DFT results

Formula & System & Method & Remark & Result \\
\hline
amorphous InGaZnO4 & O atom (bonded to 1 In, 1 Ga and 1 Zn; 3.02 Å from the defect) at an O vacancy holding two H (charge +2; as one H on metal and a hydroxyl; the missing O was bonded to 2 Ga and 1 Zn; nearest metals Ga at 2.0 Å, Zn at 2.1 Å, Ga at 2.5 Å, Ga at 3.1 Å and In at 3.4 Å) & DFT (r2SCAN) & such values missed their lab check; a learned potential made the glass & oxygen-17 quadrupolar coupling C_Q 3.90 MHz; η$_{Q}$ 0.42 \\
non-crystalline In–Ga–Zn oxide with [In]:[Ga]:[Zn] = 2:1:2 & O atom (bonded to 2 Ga and 1 Zn; 3.71 Å from the defect) at an O vacancy holding one H (charge -1; as H on metal; the missing O was bonded to 1 In, 1 Ga and 1 Zn; nearest metals Ga at 1.9 Å, Zn at 1.9 Å, In at 2.2 Å, In at 3.5 Å and Ga at 3.5 Å) & LAK on r²SCAN geometries & such values missed their lab check; a learned potential made the glass; it may ionize in a larger cell; metals trap two of the electrons, and in HSE06 such forms are almost never as stable as charge +1 & oxygen-17 quadrupolar coupling C_Q 3.87 MHz \\